First-principles data

HISS predicts that a Ge vacancy near the SiO₂/Si₀.₇₅Ge₀.₂₅(110) interface (Si₀.₇₅Ge₀.₂₅ strained to Si) (8.7 Å deep in Si₀.₇₅Ge₀.₂₅ from interface 1, site coordinated by 2 Ge and 2 Si) (remark: one site in one model; the same calculation in HSE06 missed its lab check) has a +1/0 CTL relative to the Si₀.₇₅Ge₀.₂₅ VBM of 0.08 eV and a 0/-1 CTL relative to the Si₀.₇₅Ge₀.₂₅ VBM of 0.67 eV.